compound & case & method & remark & ΔBE(O 1s) relative to the O mean in the defect-free film [eV] \\
\hline
amorphous InGaZnO4 (cooled at 270 K/ps) & O atom (of a hydroxyl; neighbours Ga at 1.86 Å (which has 4 O), In at 2.20 Å (5 O); H at 0.967 Å; 0.97 Å from the defect) at interstitial H (charge -1; as a hydroxyl; nearest metals Ga at 2.5 Å, In at 2.7 Å, Zn at 3.0 Å, In at 3.4 Å and In at 3.5 Å) & r²SCAN ΔSCF & a learned potential made the glass; it may ionize in a larger cell; metals trap two of the electrons, and in HSE06 such forms are almost never as stable as charge +1; without the cell's charged background, about 0.2 eV higher per unit of positive charge & 2.09 \\